DFT results

| compound | space group | case | method | result |
|---|---|---|---|---|
| Sn₂Cd₄STe₅ | P3m1, #156 | - | optB88-vdW | N(E) within ~0.4 eV of E_F 0.192 states/eV per atom |
| Cu₅Au | Pmmn, #59 | -0.75% uniaxial strain along [001] | DFT (r2SCAN) | N(E) within ~0.4 eV of E_F 0.287 states/eV per atom; strain energy E_s 0.171 meV atom⁻¹; σ (uniaxial, tension positive) -1.208 GPa |
| Ni₇Ge₂Si₂ | P3m1, #156 | at 6 GPa | rSCAN | N(E) within ~0.4 eV of E_F 0.479 states/eV per atom |
| Mn3Al2B2 | Cmmm | spins ferromagnetic | DFT (LDA) | N(E) within ~0.4 eV of E_F 0.713 states/eV per atom; spin polarisation near the Fermi level -25.89 %; largest atomic spin magnetic moment 1.580 Bohr magnetons |
| Mn₆HgTe₇ | I4̄m2, #119 | - | DFT (PBEsol) | N(E) within ~0.4 eV of E_F 0.613 states/eV per atom; spin polarisation near the Fermi level -63.15 %; largest atomic spin magnetic moment 4.252 Bohr magnetons |
| Al₆PdCo₅ | Cmmm, #65 | - | DFT (r2SCAN) | N(E) within ~0.4 eV of E_F 0.386 states/eV per atom; spin polarisation near the Fermi level 36.04 %; largest atomic spin magnetic moment 0.725 Bohr magnetons |
| ordered TiSe₀.₂₅Te₁.₇₅ | Pm, #6 | on the lattice of Mo4SeTe7 | rev-vdW-DF2 | N(E) within ~0.4 eV of E_F 0.818 states/eV per atom |
| In₂Ag₈Sb | C2/m, #12 | - | DFT (PBEsol) | N(E) within ~0.4 eV of E_F 0.268 states/eV per atom |
| In₇N₃As₃Sb | Imm2, #44 | - | SG4 | N(E) within ~0.4 eV of E_F 0.162 states/eV per atom |
| RhScBaO₆ | P3̄1c, #163 | -2% biaxial strain in the (0001) plane | DFT (PBEsol) | N(E) within ~0.4 eV of E_F 0.719 states/eV per atom; spin polarisation near the Fermi level 8.63 %; largest atomic spin magnetic moment 0.328 Bohr magnetons |
| InAu₂PdAg | P3m1, #156 | - | mTASK | N(E) within ~0.4 eV of E_F 0.280 states/eV per atom |
| MgAu4As2 | P42/mnm | on the lattice of MgAu4P2 | r²SCAN-L | N(E) within ~0.4 eV of E_F 0.184 states/eV per atom |